{"formula": "Rb2Mn(SeO4)2·6H2O", "sg": "P21/c", "xc": "r2SCAN+U", "electron mass (at 8° from a) [m_e]": 0.59, "electron mass (at 8° from the normal to the ab plane) [m_e]": 0.60, "electron mass (along b) [m_e]": 0.62}
{"formula": "CsRuN6H18Cl4O8", "sg": "R-3", "xc": "r2SCAN+rVV10 shifted to the HSE06 gap", "refractive index at long wavelengths": 1.60, "electronic permittivity": 2.56, "refractive index at 589 nm": 1.61, "birefringence at long wavelengths": 0.006, "birefringence at 589 nm": 0.007, "Abbe number": 61}